Computed values

Ga3Al2P4Sb (Cm), (010) surface, 3.9 Å film; LDA (remark: doubtful: it includes the strain energy of another functional's geometry); surface energy per unit area: 0.78 J/m2